DFT results

Compound, Symmetry, Case, Functional, Surface energy [J/m²]
WScO4(010) slab, Cmmm, 6.9 Å thick film, GGA-PBEsol, 0.63